{"compound": "HfRuGa5", "space_group": "P4/mmm", "method": "HSE06", "enthalpy of formation [eV atom⁻¹]": -0.45}
{"compound": "CaPtP", "space_group": "I41md", "method": "r2SCAN+rVV10", "enthalpy of formation [eV atom⁻¹]": -1.26}
{"compound": "Cl₆GaIn₂Rb", "space_group": "R3", "method": "mBEEF", "remark": "doubtful: it includes the strain energy of another functional's geometry", "enthalpy of formation [eV atom⁻¹]": -1.29}
{"compound": "CuH₆IrK₂", "space_group": "P3̄m1", "method": "TPSS", "enthalpy of formation [eV atom⁻¹]": -0.23}
{"compound": "IrSi₂Y₂", "space_group": "P4/mbm", "method": "r2SCAN+rVV10", "enthalpy of formation [eV atom⁻¹]": -1.05}
{"compound": "HfMo₃SSe₅Te₂", "space_group": "Pm", "method": "rVV10", "enthalpy of formation [eV atom⁻¹]": -0.60}
{"compound": "Hf₂RuW", "space_group": "P4/mmm", "method": "PBEsol", "enthalpy of formation [eV atom⁻¹]": -0.30}
{"compound": "BiCoS", "space_group": "Pmn2₁", "method": "r2SCAN+rVV10", "enthalpy of formation [eV atom⁻¹]": -0.26}
{"compound": "AuPtRhZr", "space_group": "Pmmm", "method": "r2SCAN", "enthalpy of formation [eV atom⁻¹]": -0.84}
{"compound": "WTi2Pt", "space_group": "P4/mmm", "method": "r2SCAN", "enthalpy of formation [eV atom⁻¹]": -0.56}
{"compound": "C₃NbTaV", "space_group": "Imm2", "method": "PET-OMat-S (machine-learned potential)", "enthalpy of formation [eV atom⁻¹]": -0.51}
{"compound": "AlHf₂", "space_group": "P6₃/mmc", "method": "SevenNet-l3i5 (machine-learned potential)", "enthalpy of formation [eV atom⁻¹]": -0.29}
{"compound": "VNO", "space_group": "I41md", "method": "rev-vdW-DF2", "enthalpy of formation [eV atom⁻¹]": -1.48}
{"compound": "Mo₂Si₈TaW", "space_group": "Pmmm", "method": "optPBE-vdW", "enthalpy of formation [eV atom⁻¹]": -0.29}
{"compound": "TiLiB", "space_group": "Cmcm", "method": "RPA@r2SCAN", "enthalpy of formation [eV atom⁻¹]": -0.33}
{"compound": "InMgPdSc", "space_group": "F4̄3m", "method": "HSE06", "enthalpy of formation [eV atom⁻¹]": -0.64}